Calculated properties

RPBE on r2SCAN geometries gives one impact of a neutral 6.8 eV Xe atom on bare Pt(111) (incident at 30° from the normal, on a line that passes 1.38 Å from Pt at the top and 1.86 Å from Pt at the top, slab at 0 K, at the moment of the greatest force on the projectile) (remark: not checked against measurements; one trajectory, not a mean) a potential energy U, with U = 0 for the slab at rest and the projectile infinitely far away of 3.95 eV.
PBEsol on r2SCAN geometries gives one impact of a neutral 15 eV He atom on bare W(100) surface (incident along the normal, on a line that passes 1.87 Å from W at the top and 1.94 Å from W at the top, slab at 0 K, at the moment of the greatest force on the projectile) (remark: not checked against measurements; one trajectory, not a mean) a potential energy U, with U = 0 for the slab at rest and the projectile infinitely far away of 13.74 eV.
r2SCAN meta-GGA gives one impact of a neutral 25 eV Ar atom on free sheet of graphene (incident along the normal, on a line that passes 1.10 Å from C at the top and 1.11 Å from C at the top, slab at 0 K, at the moment of the greatest force on the projectile) (remark: not checked against measurements; one trajectory, not a mean) a potential energy U, with U = 0 for the slab at rest and the projectile infinitely far away of 13.87 eV.
r2SCAN+rVV10 on r2SCAN geometries predicts that one impact of a neutral 35 eV Ar atom on Si(100)-(2×1), with one F on each dimer atom (incident along the normal, aimed at a point 0.1 Å from the highest Si atom, on a line that passes 0.59 Å from F 1.5 Å above the top and 0.10 Å from Si at the top, slab at 0 K, at the moment of the greatest force on the projectile) (remark: not checked against measurements; one trajectory, not a mean) has a potential energy U, with U = 0 for the slab at rest and the projectile infinitely far away of 11.39 eV.